First-principles data

[ωB97M-V//ωB97X-D3(BJ)] gaseous LuH2, name: lutetium dihydride: Lu 6s AO contribution to the excess-electron MO (optimized anion) = 47 %, H 1s AO contribution to the excess-electron MO (optimized anion) = 17 %, Lu 5d AO contribution to the excess-electron MO (optimized anion) = 11 %, fraction of the relaxed anion's excess-electron orbital outside the occupied free-atom shells = 25 %, r.m.s. radius of the attached electron's orbital in the geometry-optimised anion = 2.5 Å